Computed values

According to DFT-HSE06, C on S's site next to interstitial H in 2H-MoS2 (P63/mmc) has a net spin moment (charge -1) of 0 μB.
At the r²SCAN+rVV10 level, the (100) Ag2HgGeTe2S2 surface (C2, No. 5) (outermost layer Ag, subsurface Te) shows a surface energy of 0.35 J/m2.